Calculated properties

Crystal; Case; Method; Remark; Minimum segregation energy over all sites, relative to a substitutional site in bulk NiAl (negative if bound) [eV]
W substituting for Ni at the Σ3 (112)[1-10] symmetric tilt grain boundary in CsCl-type NiAl; one solute atom per 0.80 nm²; PBEsol; not checked against measurements; -0.59